DFT results

Within r²SCAN, the (101) surface plane of Tl₂SeBr₆ (I4/m, No. 87) is found to have an ionization potential (IP) of 6.8 eV.